Computed values

formula, system, functional, remark, initial-state O 1s core-level binding energy shift relative to the O average in the defect-free film [eV], initial-state oxygen 1s core-electron binding energy minus that of the same atom without the defect [eV]
reduced-density amorphous InGaZnO4 (ρ = 5.24 g cm⁻³), "O atom (bonded to 1 In, 2 Ga and 1 Zn; 3.30 Å from the defect) at an O vacancy holding one H (charge -1; as H on metal; the missing O was bonded to 2 In and 2 Zn; nearest metals In at 1.5 Å, In at 2.1 Å, Zn at 2.5 Å, Zn at 2.6 Å and Ga at 3.9 Å)", r²SCAN, "not checked against measurements; a learned potential made the glass; metals trap two of the electrons, and in HSE06 such forms are almost never as stable as charge +1; without the cell's charged background, about 0.2 eV higher per unit of positive charge; with the core hole its sign may differ", 0.02, 0.05